Computed values

Task: estimate the r2SCAN result for diamond (Fd-3m structure) in which germanium substitutes for 0.781% of the carbon atoms (1.4×10²¹ impurities per cubic centimeter) (periodic array of neutral dopants, at the undoped r2SCAN lattice).
Answer: mean linear strain ε_lin if the fixed-cell constraint were released 0.520 % and solute lattice expansion coefficient (linear strain per solute number density) 3.76 Å3

Task: estimate the r2SCAN result for the P_O defect in rutile SnO₂ (P4₂/mnm, tetragonal) (charge +3, P relaxed off the site, like an interstitial beside a vacancy).
Answer: d(P–O) for the 3rd closest O neighboring P or its starting site 3.71 Å and P–O stretching force constant for the 3rd nearest O among the neighbors of P and of its initial site -0.6 eV/Å²

Task: estimate the HSE06 ΔSCF on r2SCAN+rVV10 geometries result for a C atom (bonded to 2 C and 2 Co) of intact adsorbed dicobalt hexacarbonyl tert-butylacetylene on fluorinated (1̄11) facet of m-HfO₂ (θ_F = 18.3 nm⁻²) (coverage 0.76 per nm²) (remark: not checked against measurements; the surface is metastable, as it has a lower form; a bond of the surface opens; less sure, as electrons probably drifted into a level that the hole pulls down).
Answer: core-level C 1s binding-energy shift (relative to C bonded to 2 C and 2 Co in gaseous CCTBA) 0.15 eV

Q: What does r2SCAN give for the (v_O–N_O) defect complex in cuprite Cu₂O (charge 0, Cs but nearly C2v symmetry, local vibrational mode: the highest of 3)?
A: The fractional contribution of the defect's nitrogen atom to the kinetic energy of the mode is 0.79, the squared amplitude of the normalised mass-weighted eigenvector on a Cu atom 1.80 Å from the defect N, larger of 2 such values is 0.09, the squared amplitude of the normalised mass-weighted eigenvector on a Cu atom 1.80 Å from the defect N, smaller of 2 such values is 0.07 and the displacement angle θ relative to ⟨110⟩ (defect N) is 6 deg.

Q: What does PBEsol give for Au diffusion in bulk Rh (remark: the same calculation in r2SCAN missed its lab check)?
A: The energy of substitutional Au above the most favourable Au configuration there is 0.00 eV and the energy of the Au_Rh–v_Rh pair above the most favourable Au configuration there is 1.79 eV.

Q: What does TASK on r2SCAN geometries give for c-BN:C (F-43m) with C_B on 6.25% of B sites, 5.3×10²¹ cm⁻³ (periodic array of neutral dopants, at the undoped r2SCAN lattice, site symmetry 3m, no spin-orbit coupling) (remark: not checked against measurements; the valence band edge is ill-defined)?
A: The calculated average majority-spin in-gap impurity band energy relative to the VBM is 3.62 eV, the calculated bottom of the majority-spin impurity band in the band gap, measured from the valence band maximum is 3.02 eV, the calculated upper edge of the majority-spin impurity band in the gap, measured from the valence band maximum is 3.82 eV, the fractional occupancy f of the majority-spin impurity band within the gap is 100 %, the dopant (C) contribution to the spin-majority defect band in the gap is 46 % and the degree of localisation of the majority-spin in-gap impurity band on the atoms neighbouring C is 32 %.

Q: What does HSE06 give for the (Sc_Hf–La_Zr) defect complex in HfZrO₄ (Pc, monoclinic) (polar orthorhombic phase, Hf and Zr in alternate (001) planes, charge -1, spin 1/2, about C1 symmetry, nucleus: La with 8 O at 2.30 to 2.93 Å, part of the defect, 2.31 Å from the atom with the most spin) (remark: this charge is never the stable one; the isotropic part lacks core polarization)?
A: The eigenvalue of the ¹³⁹La hyperfine interaction tensor with the smallest absolute value is 88.3 MHz, the middle eigenvalue of the ¹³⁹La hyperfine interaction tensor (ordered by absolute value) is 89.0 MHz and the eigenvalue of the ¹³⁹La hyperfine interaction tensor with the largest absolute value is 234 MHz.

Task: estimate the harmonic transition-state theory on r2SCAN+rVV10//rev-vdW-DF2 result for the reaction HCl* → Cl* + H* on Si-terminated TaSi2(10-12) precovered with 9.2 Cl per nm² (1.53 nm² cell) (remark: the same calculation in rev-vdW-DF2 missed its lab check on clean surfaces' barriers; the surface itself rearranges; the layer has a lower arrangement that the search missed; the layer rearranges into a higher form than its reference, and a lower one may exist; may include a further rebuilding of the surface; the layer is metastable).
Answer: log10 of the rate constant of the forward reaction in s⁻¹ at 200 °C -1.3, log10 of the rate constant of the forward reaction in s⁻¹ at 300 °C 0.9 and log10 of the rate constant of the forward reaction in s⁻¹ at 400 °C 2.5

Task: estimate the r2SCAN+rVV10 result for the reaction Zr-O + NH3 → Zr-NH2 + H-O of one molecule with one Zr-O bond in amorphous Zr2Al2O7 (at one 2.02 Å bond picked as typical, with the attacked Zr bonded to 7 O, and the leaving O to 1 Al and 2 Zr at angles of 106° and 121° to the bond) (remark: a learned potential made the glass; other bonds change too; the attacked bond doesn't fully break; includes a lasting rearrangement of the glass).
Answer: ZPE correction to the TS energy (relative to the gas-phase molecule and the empty glass) -0.01 eV and change in zero-point energy on reaction (from the free molecule and the empty glass) 0.09 eV

Q: What does LAK on r2SCAN geometries give for an O atom (bonded to 3 Ga at 1.86 to 1.92 Å) (the higher in coupling of 2 such) in am-Ga₂O₃ (defect-free, quenched sample 6) (remark: such values missed their lab check; a learned potential made the glass)?
A: The ¹⁷O NMR quadrupolar coupling parameter C_Q is 5.66 MHz.

Q: What does r2SCAN+rVV10 on rescaled rev-vdW-DF2 geometries give for the Co/Si-terminated CoSi₂(110) slab with Mg substituted for one of its top-layer Si atoms (remark: the same calculation in rev-vdW-DF2 missed its lab check on pure metals)?
A: The E_f(Mg_Si) with respect to solid Mg and Si is 0.24 eV and the solute segregation energy (zero at the corresponding site 3.8 Å deep, negative where this site is more stable) is -1.21 eV.

Task: estimate the r2SCAN result for an added Re atom in a-TaC (relaxed from the largest voids, mean over sites) (remark: not checked against measurements; a learned potential made the glass; the glass settled further at some sites; an estimate, as the glass settled further at some sites).
Answer: solution energy relative to bulk Re 0.18 eV

Task: estimate the rev-vdW-DF2 result for an ordered monolayer of the thiol C18H38S (R-SH → RS* + H*, R = octadecyl, H* on a surface anion) on clean monoclinic ZrO₂(001) (3.73 molecules per nm², 1 per cell) (remark: this kind of calculation missed its lab check; such changes were mostly too negative; the surface may rebuild to a lower form).
Answer: coating-induced work function change Δφ from the vacuum level shift under flat-band conditions -1.08 eV

Task: estimate the harmonic transition-state theory on RPBE//rev-vdW-DF2 result for the elementary step CH₃OH* → CH₃* + OH* over Mo(110) at a (Cp) precoverage of 2.3 per nm² (1.75 nm² cell).
Answer: log10(k_rev/s⁻¹) at 300 °C, per site at unit coverages -6.7

Task: estimate the r2SCAN+rVV10 result for the reaction In(CH3)3(g) → In(CH3)2* + CH3* (dissociative adsorption; the two halves go to the two atoms of one dimer) at whichever two nearby dimer atoms give the lowest path (bare Ge and bare Ge) on unpassivated, adsorbate-free Ge(001) surface, 2×1 (2.56 nm² cell) (remark: not checked against measurements).
Answer: energy of reaction, from isolated reactants to product -2.45 eV and reaction energy ΔE, separated reactants → product, at the most favorable site found -2.51 eV

Task: estimate the r2SCAN+rVV10 result for polar orthorhombic (Pca21) ZrO2 with Sc on 12.5% of the cation sites and compensating vacancies on 3.12% of the O sites ((001) film at 0% biaxial strain, one quasi-random Zr28Sc4O62 cell) (remark: not checked against measurements).
Answer: a lattice parameter 5.232 Å, b lattice parameter 5.064 Å and unit-cell edge c 5.103 Å